an O vacancy with added H near the interface of Al2O3 on As-terminated In0.5Ga0.5As(001), 2.8 Å into the amorphous Al2O3 from interface 1, the upper As-terminated (001) face of In0.5Ga0.5As against Al2O3 | DFT-r2SCAN (remark: one site in one model; a metastable level in HSE06; the glass itself may hold the carrier; includes a wider rearrangement of the stack; the same calculation in HSE06 missed its lab check) | 0/-1 trap level above the In0.5Ga0.5As valence band edge 0.00 eV
an In vacancy near the interface of pseudomorphic In0.5Ga0.5As on InP(001), 8.1 Å into the In0.5Ga0.5As from interface 1, at a site bonded to 4 As | DFT-r2SCAN (remark: one site in one model; one charge is only metastable; the defect moves or rebonds away from this site; the same calculation in HSE06 missed its lab check) | 0/-1 trap level above the In0.5Ga0.5As valence band edge -0.05 eV